Calculated properties

| crystal | space group | theory | result |
|---|---|---|---|
| Ca₂LaO₆Pt | P2₁/c | DFT-r2SCAN | mean Bader basin volume (Ca) 12.2 Å³; mean Bader basin volume (La) 18.0 Å³; mean Bader basin volume (Pt) 11.8 Å³; mean Bader basin volume (O) 13.8 Å³ |
| LaYSbTe | R3m | r²SCAN+rVV10 | mean Bader basin volume (La) 24.4 Å³; mean Bader basin volume (Y) 17.2 Å³; mean Bader basin volume (Sb) 42.7 Å³; mean Bader basin volume (Te) 42.6 Å³ |
| Ir₄Nb₅Pt | P4/mmm | DFT-r2SCAN | mean Bader basin volume (Nb) 12.8 Å³; mean Bader basin volume (Ir) 18.9 Å³; mean Bader basin volume (Pt) 19.6 Å³ |
| BaAu12Al6 | R-3m | DFT-r2SCAN | mean Bader basin volume (Ba) 25.8 Å³; mean Bader basin volume (Au) 24.4 Å³; mean Bader basin volume (Al) 7.0 Å³ |